{"formula": "(21-33) twin boundary in hexagonal close-packed titanium", "xc": "LDA + Landauer transport", "remark": "the same calculation in r2SCAN missed its lab check; a lower structure may exist; may depend on the cell's size; its magnetic state is unsure", "specific resistance of one spin channel alone (spin up) [fΩ m²]": 4.41, "specific resistance of one spin channel alone (spin down) [fΩ m²]": 4.41}
{"formula": "baddeleyite-type hafnium dioxide", "case": "Si_Hf-N_i pair, charge -1, at a 4-fold site of O, C1 symmetry, local vibrational mode: the 3rd highest of 4, mainly a stretch of O-Si", "xc": "PBEsol at r2SCAN's lattice", "remark": "its lab check passed, but had no case like this", "harmonic wavenumber [cm-1]": 863}
{"formula": "Si(100)-(2×1) with two Cl atoms per dimer, one at each end", "case": "N atom (in C2H6N; bonded to 2 C, and to Si of the surface; N-C 1.48 to 1.49 Å, N-surface Si 1.82 Å) of reacted Sn(NMe2)4 (split into C4H12Cl2N2Sn (with Cl2 from the slab, with no bond to the surface) and 2 × C2H6N (on Si)), adsorbed at an areal density of 0.85/nm²", "xc": "PBEsol ΔSCF on r2SCAN+rVV10 geometries", "remark": "not checked against measurements; other products may be lower", "core-level N 1s binding-energy shift (relative to N bonded to 2 C and Sn in gaseous Sn(NMe2)4) [eV]": 0.61}
{"formula": "ferroelectric orthorhombic (Pca2_1) HfO2 with 1.56% uncompensated oxygen vacancies (per O site)", "case": "coherent with the polar phase's (111) plane at +2% biaxial strain, in its own energetically preferred orientation, Hf32O63 simulation cell", "xc": "PBEsol", "remark": "not checked against measurements", "energy relative to the polar Pca21 film [meV per formula unit]": 0.0}
{"formula": "2H-molybdenum(IV) sulfide", "case": "Ru_Mo", "xc": "DD-RSH-CAM", "remark": "a lower state may be missing", "lowest stable charge [e]": -1}
{"formula": "polar orthorhombic (Pca21) HfO2 with Gd on 12.5% of the cation sites and Nb on 12.5% of the cation sites", "case": "stress-free, single Hf24Gd4Nb4O64 special quasirandom structure, collective polarization reversal through the Pbcm intermediate with oxygen crossing the cation planes", "xc": "PBEsol", "remark": "not checked against measurements", "switching barrier [meV per formula unit]": 133.9, "energy of the reversed state relative to the start, with the dopants left in place [meV per formula unit]": 0.9, "spontaneous polarization (half the charge switched along c) [μC/cm²]": 67.1}
{"formula": "wurtzite Zn0.67Mg0.33O with Sr on 8.33% of the cation sites", "case": "stress-free, one quasi-random Zn28Mg16Sr4O48 cell, single domain", "xc": "r2SCAN+rVV10", "remark": "not checked against measurements", "piezoelectric constant e33 [C/m²]": 1.56, "piezoelectric constant e31 [C/m²]": -0.60, "piezoelectric constant e15 [C/m²]": -0.51, "piezoelectric constant e31,f of a clamped film [C/m²]": -1.53}
{"formula": "OH-terminated amorphous Al2O3 (7.2 OH nm⁻²)", "case": "inhibitor layer of 1-octanethiol (bound by OctSH + OH* → C8H17S* + H2O), slab cell with a surface area of 1.11 nm²", "xc": "optB88-vdW//r2SCAN+rVV10", "remark": "r2SCAN+rVV10 missed its lab check on layers' densities and losses; one patch of a glass that a learned potential made; the slab has a lower form", "reaction energy per added molecule (from 0 to 0.9 per nm²) [eV]": -0.52, "reaction energy per added molecule (from 0.9 to 1.8 per nm²) [eV]": -0.39, "reaction energy per added molecule (from 1.8 to 2.7 per nm²) [eV]": -0.35, "reaction energy per added molecule (from 2.7 to 3.6 per nm²) [eV]": -0.55}